At the r²SCAN+rVV10 with PBEsol's Born charges and ε∞ level, a rutile cell of 8 TiO2 formula units with 1 Ti replaced with Al and 1 H inserted interstitially (pseudomorphic (110) film on RuO2, lowest-energy arrangement identified, space group P1, parent rutile axes, a ≤ b, single-domain constant-strain response at 0 K) (remark: this method missed its lab check; a very soft mode makes the permittivity uncertain normal to the film; the cell is polar, so this may be a frozen ferroelectric's response; undoped rutile TiO2 comes out much too soft) shows a smallest principal component of the static permittivity tensor of 56.5, a middle eigenvalue of ε_static of 154 and a static dielectric constant εs (largest principal component) of 238.

According to harmonic transition-state theory on rev-vdW-DF2, the dissociation of adsorbed C2H2 into adsorbed CHC and H on Ni(111) (remark: this method missed its lab check on barriers) has a log10 kf(200 °C) in s⁻¹ of 2.8, a log10 kf(300 °C) in s⁻¹ of 4.8, a log10 kf(400 °C) in s⁻¹ of 6.1, a log10 of the reverse rate coefficient in s⁻¹ per surface site at 300 °C, for unit coverages of the reacting species of 6.6 and a log10 of the fraction of gas-phase collisions with the surface that lead to reaction at 300 °C of 0.0.

At the rev-vdW-DF2 level, splitting of chemisorbed AlClF2 into adsorbed AlClF and a fluorine adatom on Al-terminated Al3Ta(110) (remark: this method puts whole depositions too far uphill) shows a reaction energy relative to isolated adsorbed species, without coadsorbate interactions of 0.79 eV.

According to transition-state theory with Eckart tunneling on PBE0-D3(BJ)//ωB97X-D3(BJ), the gas-phase ligand exchange MoO2Br2 + SiH(CH3)3 → MoH(O)2Br + SiBr(CH3)3 (remark: not checked against measurements) has a common logarithm of the high-pressure limiting rate coefficient in cm³ molecule⁻¹ s⁻¹ at 100 °C of -25.2, a common logarithm of the high-pressure limiting rate coefficient in cm³ molecule⁻¹ s⁻¹ at 200 °C of -23.1, a common logarithm of the high-pressure limiting rate coefficient in cm³ molecule⁻¹ s⁻¹ at 300 °C of -21.6 and a common logarithm of the high-pressure limiting rate coefficient in cm³ molecule⁻¹ s⁻¹ at 400 °C of -20.6.

According to HSE06, HfRuSi [#189] (r2SCAN-relaxed structure) has a ballistic conductance per unit area across the (0001) plane of 0.796 ×10¹⁵ S/m², a ballistic conductance per unit area across the (10-10) plane of 0.191 ×10¹⁵ S/m², a ballistic conductance per unit area across the (11-20) plane of 0.189 ×10¹⁵ S/m² and a ballistic conductance per unit area across the (10-11) plane of 0.693 ×10¹⁵ S/m².

At the transition-state theory on rev-vdW-DF2//r²SCAN+rVV10 level, MoO2Cl2 adsorbed on a full inhibitor layer of bis(dimethylamino)dimethylsilane (bound by SiMe2(NMe2)2 → SiC6H17N2* + ½ H2; 1.2 per nm²), less one molecule per cell, on clean Pt(111) surface (1.67 nm² slab cell, gas phase at 10 Pa) (remark: not checked against measurements; with estimated vibrations) shows a log10 θeq of the intact molecule at 400 °C, neglecting reactions of -5.6.

At the transition-state theory on optB88-vdW//r²SCAN+rVV10 level, the reaction MoCl5 → MoCl5* (between the inhibitors) at a full inhibitor layer of butanal (bound by butanal → C4H7O* + ½ H2; 5.9 per nm²) on bare Mo(110) (1.54 nm² cell, gas at 10 Pa) (remark: not checked against measurements; each molecule is taken to wait as the bound ion; from a constrained structure, not a true saddle; the adsorbed precursor is ionized, so this holds only at about one per cell; the inhibitors move aside, over an unknown barrier; the product can fall back, so it assumes a further step that takes 1 s; the top may be a constrained point on the way into the layer; with estimated vibrations) shows a log10 of the net rate per site in s⁻¹ at 250 °C, for this reaction in the absence of competing ones of 0.1, a log10 of the net rate per site in s⁻¹ at 400 °C, for this reaction in the absence of competing ones of -2.3 and a log10 of the net rate per site in s⁻¹ at 550 °C, for this reaction in the absence of competing ones of -4.5.

At the rev-vdW-DF2 level, the loss of one H atom from adsorbed COH to the Al/Ir-terminated IrAl(110) surface, leaving CO* and H* (remark: this method missed its lab check; the saddle is mainly another motion than the bond's breaking) shows an activation energy from the adsorbed reactant of 0.83 eV.

At the PBEsol on rescaled r²SCAN geometries (VASP) level, K interstitial at the (111) ISF in germanium [#227] (net charge +1 e) (remark: not checked against measurements) shows a defect–fault interaction energy at the energetically preferred fault site, negative if attractive of -1.152 eV.

At the LAK on r²SCAN geometries level, Zr-substituted ZnO (P63mc, Zn-site dopant fraction 1.39%, dopant density 5.9×10²⁰ cm⁻³) (neutral dopants arranged periodically, fixed undoped r2SCAN cell, without spin-orbit interaction) (remark: not checked against measurements) shows a Fermi energy EF above the conduction-band minimum (CBM) of 1.168 eV.

At the HSE06//r²SCAN+rVV10 level, 0.7 HF/nm² adsorbed on fluorinated α-Al2O3(0001) with an initial bridging-F coverage of 15.3 nm⁻² (1.37 nm² surface cell) shows a valence band edge of the slab, referenced to the vacuum level of -10.64 eV and an absolute conduction band edge energy of the slab (vacuum scale) of -1.93 eV.

At the HISS level, an N dangling bond (backed by three Ga) with added H near the interface of SiO2 on the polar faces of Al0.25Ga0.75N (1.1 Å into the Al0.25Ga0.75N from interface 2, the N face, (000-1), of Al0.25Ga0.75N against SiO2) (remark: one site in one model; a lower structure may be missing; the same calculation in HSE06 missed its lab check) shows a (+1/0) charge transition level above the VBM of Al0.25Ga0.75N of 0.71 eV.

According to r²SCAN+rVV10, polar orthorhombic (Pca21) ZrO2 with 12.5% Ge on the cation sites, the dopants filling adjacent cation planes in turn, normal to the a axis (Zr28Ge4O64 cell, zero applied stress, homogeneous P reversal with polar → spacer and spacer → polar layer transformation) (remark: not checked against measurements) has a ferroelectric switching barrier of 25.1 meV per formula unit, an energy difference between the reversed and initial states at fixed dopant positions of 2.3 meV per formula unit and a spontaneous polarization Ps (half the switched charge along c) of 37.3 μC/cm2.

According to LAK on r²SCAN geometries, a Ga atom (bonded to 4 O at 1.83 to 1.95 Å) in amorphous Ga-Zn mixed oxide with a molar Ga-to-Zn ratio of 2:1 (pristine, quenched model 1) (remark: such values missed their lab check; a learned potential made the glass; the sign means little, as η is near 1) has a ⁷¹Ga QCC (C_Q) of 20.3 MHz.

According to TASK, an N vacancy with added O near the interface of Al2O3 on GaN(0001) (at a depth of 1.5 Å in GaN, measured from interface 1 between its Ga face (0001) and Al2O3) (remark: one site in one model; a metastable level in HSE06; the same calculation in HSE06 missed its lab check) has a (0/-1) charge transition level above the VBM of GaN of 2.39 eV.

According to B2GP-PLYP-D3(BJ)//ωB97X-D3(BJ), the reaction MnH(CO)(g) + e⁻ → Mn(CO)⁺(g) + H(g) + 2e⁻ (remark: not checked against measurements; spin-contaminated) has a thermodynamic threshold (T = 0 K) of 8.71 eV.

According to PBE0-D3(BJ), the gas-phase reaction SiMe(OMe)3 + H2O → SiMe(OH)(OMe)2 + MeOH has a size of the imaginary frequency along the reaction coordinate at the transition state of 732 cm^-1, a breaking O-H bond length in the transition state of 1.304 angstrom, a breaking Si-O bond length in the transition state of 1.867 angstrom, a dTS(O-H), forming bond of 1.115 angstrom and a dTS(Si-O), forming bond of 1.883 angstrom.

According to LAK on r²SCAN geometries, an O atom (bonded to 1 Ga and 2 Zn; 3.28 Å from the defect) at interstitial H (charge +1; as a hydroxyl; nearest metals Zn at 2.4 Å, In at 2.4 Å, Zn at 2.5 Å, Zn at 2.7 Å and Zn at 2.7 Å) in amorphous In-Ga-Zn-O (In:Ga:Zn = 1:3:2) (remark: such values missed their lab check; a learned potential made the glass) has a C_Q(¹⁷O) of 3.96 MHz.

According to r²SCAN+rVV10, polar orthorhombic (Pca21) HfO2 with Si on 3.12% of the cation sites (unstressed, disorder represented by a single Hf31SiO64 quasirandom cell) (remark: not checked against measurements) has a Hill-averaged bulk modulus of 205 GPa and a G_VRH of 107 GPa.

At the HSE06 on r²SCAN geometries level, an O atom (bonded to 1 In and 2 Ga; 3.22 Å from the defect) at an O vacancy (charge +2; the missing O was bonded to 1 In and 2 Ga; nearest metals In at 1.8 Å, Ga at 1.9 Å, Ga at 2.2 Å, Ga at 3.5 Å and Zn at 3.7 Å) in amorphous In-Ga-Zn-O (In:Ga:Zn = 1:2:1) (remark: such values missed their lab check; a learned potential made the glass; includes a lasting rearrangement of the glass) shows a C_Q(¹⁷O) of 4.71 MHz.

According to r²SCAN-D4//rev-vdW-DF2, solid Ta(C9H20N3)(NMe2)4 (C9H20N3 has SMILES CCN=C([N-]C(C)(C)C)N(C)C) (molecular crystal, SG P21/c, 4 f.u./primitive cell) (remark: the same calculation in rev-vdW-DF2 missed its lab check on differences between like compounds; melting and decomposition are ignored; this method overstates metal-organics' vapor pressures, on average over tenfold) has a log10(p_vap/Pa) at 25 °C of -2.0, a log10(p_vap/Pa) at 125 °C of 2.7, a log10(p_vap/Pa) at 175 °C of 4.3, a log10(p_vap/Pa) at 225 °C of 5.5 and a sublimation point at 1 Torr of 382 K.

According to LAK on r²SCAN geometries, a Zn atom (bonded to 4 O; 3.67 Å from the defect) at an O vacancy (charge +2; the missing O was bonded to 3 In and 1 Ga; nearest metals Ga at 1.6 Å, In at 2.1 Å, In at 2.5 Å, In at 2.8 Å and In at 3.3 Å) in amorphous In-Ga-Zn oxide (In:Ga:Zn = 4:1:1) (remark: such values missed their lab check; a learned potential made the glass) has a zinc-67 quadrupolar coupling C_Q of 26.3 MHz.

At the RPBE level, diffusion of Ti-site Zn via Ti vacancies in α-titanium (path: the lowest for long-range travel within one plane) (remark: a rival form or path lies close; the same calculation in PBEsol missed its lab check) shows a lowest principal value of the migration dipole tensor, P_saddle − ⟨P_ground⟩ with the ground state averaged over its orientations (positive when it dilates the lattice) of -2.4 eV, an intermediate principal value of the saddle-point elastic dipole tensor relative to the orientation-averaged ground state (positive = expansive) of -1.0 eV and a highest principal value of the activation elastic dipole tensor (saddle point minus orientation-averaged ground state, positive for expansion) of 7.8 eV.

At the r²SCAN+rVV10//rev-vdW-DF2 level, an adlayer of Cp on Si-terminated tetragonal WSi2(112) (surface cell area 1.66 nm²) (remark: not checked against measurements; the surface itself rearranges; at best metastable in rev-vdW-DF2; a forced packing, past saturation) shows an average formation energy per adsorbed species at 5.4 per square nanometre, relative to CH4 and H2 in the gas phase of 6.60 eV.